First-principles data

With r²SCAN, we obtain for Pt₃Sc₄Ba₂Sb₄S₂ in P-4m2 a formation energy of -1.5 eV/atom.
Calculations on NiZnGe in P63/mmc with r²SCAN yield a formation energy of 0.0 eV/atom.
With r²SCAN, we obtain for Rb4In2SnTa2O12 in P-3m1 a formation energy of -2.3 eV/atom.
With r2SCAN+U, we obtain for WSc₂O₆ in P2/c a formation energy of -3.2 eV/atom.
With r2SCAN+rVV10, we obtain for GaInTeO₆ in P-31c (spin polarization neglected) a formation energy of -1.6 eV/atom.
With r²SCAN, we obtain for Pd₆WY in P4/mmm a formation energy of -0.4 eV/atom.
With r²SCAN, we obtain for VP₂O₇ in I2₁2₁2₁ a formation energy of -2.4 eV/atom.
Calculations on IrSbP in P21/c with r2SCAN+rVV10 yield a formation energy of -0.6 eV/atom.
Calculations on La22EuThCu24Bi32 in I-4 with r2SCAN+rVV10 yield a formation energy of -0.8 eV/atom.
With HSE, we obtain for ordered K₀.₅Na₀.₅NbO₃ in P4mm a formation energy of -2.6 eV/atom.
With r²SCAN, we obtain for HeTi12Ge4 in P-1 (no spin) a formation energy of -0.3 eV/atom.
With r²SCAN, we obtain for BeGa2SiN4 in Pna21 a formation energy of -1.0 eV/atom.
Calculations on MoTa₁₀B₄C₉ in P-3m1 with r²SCAN yield a formation energy of -0.6 eV/atom.
With r²SCAN, we obtain for ordered TiCuGe₀.₅Si₀.₅ in P4/nmm a formation energy of -0.5 eV/atom.
With GGA-PBEsol, we obtain for Fe₂SmSi₂ in I4/mmm a formation energy of -0.7 eV/atom.
With HSE, we obtain for V₂Cr₂Al₂O₉ in P-3c1 a formation energy of -2.7 eV/atom.
Calculations on Ca7Cd4Sb4Te5 in P-3m1 with r2SCAN+rVV10 yield a formation energy of -1.2 eV/atom.
With r2SCAN+rVV10, we obtain for WSn₂Cs₂N₄ in R-3 a formation energy of -0.4 eV/atom.
With r²SCAN, we obtain for Zn₂CdO₃ in Cc a formation energy of -1.5 eV/atom.
Calculations on Rh₃Ru₁₂La₄As₄₉ in R-3 with r²SCAN yield a formation energy of -0.5 eV/atom.
Calculations on Ag₂RaGeS₄ in I222 with r2SCAN+rVV10 yield a formation energy of -0.9 eV/atom.
With r²SCAN, we obtain for NbTh₂LaO₈ in I-42m a formation energy of -3.7 eV/atom.
With r²SCAN, we obtain for Ba2MgO2F2 in I4/mmm a formation energy of -3.4 eV/atom.
Calculations on CdAgYF₆ in P-6 with r²SCAN yield a formation energy of -3.1 eV/atom.
With r²SCAN, we obtain for UYO₄ in I4₁/amd a formation energy of -3.8 eV/atom.
Calculations on paratellurite (TeO₂) with HSE yield a formation energy of -0.9 eV/atom. Experiment gives it a formation enthalpy of -77.69 kcal/mol (298 K).
Calculations on half-Heusler IrTiSb with r2SCAN+rVV10 yield a formation energy of -0.9 eV/atom.
Calculations on Ga₃Zn₅Th₈Si₁₀ in P3m1 with r²SCAN yield a formation energy of -0.6 eV/atom.
With r²SCAN, we obtain for Tl₂Te in P6₃/mmc a formation energy of -0.3 eV/atom. When Tl2Te (C2/c) is measured, the formation enthalpy is -19.2 kcal/mol (298 K).
With r2SCAN+U, we obtain for Hf₂Cu₇Ba₁₆Te₇O₄₈ in P4/mmm a formation energy of -2.3 eV/atom.
With r²SCAN, we obtain for Ir₄Na₃Si₄ in I4/mmm a formation energy of -0.6 eV/atom.
Calculations on CuBa in P6₃/mmc with r²SCAN yield a formation energy of 0.0 eV/atom.